Computed values

| compound | symmetry | case | method | remark | net spin magnetic moment per cell [μ_B] | maximum site-projected spin moment [μ_B] |
|---|---|---|---|---|---|---|
| MgZn2O3 | P3m1 | Cu substituting for Mg (site 1 of 2), 1 in 6 | DFT (PBE) | - | 1 | 0.589 |
| orthorhombic La2O7Ti2 | Cmc21 | neutral O vacancy (site 3 of 7), 44-atom cell | DFT (PBE) | doubtful | 0.223 | 0.070 |
| orthorhombic ordered Ba0.5Ca0.5Ga2O4 | Imm2 | neutral Ga vacancy, 28-atom cell | DFT (PBEsol) | - | 2.999 | 0.531 |
| Al4Te2SeS | P3m1 | neutral Al vacancy (site 1 of 4), 32-atom cell | r²SCAN+D3(BJ) | doubtful: the moment doesn't fit the electron count, so bands are partly filled on this k-mesh | 0.589 | 0.109 |